Calculated properties

[PBEsol] BaCu2Si (barium copper silicide) in P63/mmc: lowest optical phonon at the zone centre (negative if imaginary) = 41.75 cm⁻¹, resistivity from phonons at 300 K (in the basal plane) = 17.59 μΩ cm, resistivity from phonons at 300 K (along c) = 55.96 μΩ cm, electron-phonon coupling constant λ = 0.412, electrons' mean free path at 300 K = 8.824 nm
[optB88-vdW] Bi2Sb2S3Te3 in R-3m (remark: doubtful: it includes the strain energy of another functional's geometry): formation energy = -0.30 eV per atom
[mBEEF] intermetallic Ta2Mn in I4/mmm: density of states within about 0.2 eV of the Fermi level = 0.365 states/eV per atom, mean Fermi velocity = 6.695 10⁵ m/s
[r2SCAN+D3(BJ)-ATM] LiLu2NbO6 (lithium lutetium niobium oxide) in R3 (remark: doubtful: it includes the strain energy of another functional's geometry): formation energy = -3.33 eV per atom